crystal; symmetry; functional; effective mass of electrons [m_0]
PbScPuO₆; P3̄1c; r2SCAN; 9.10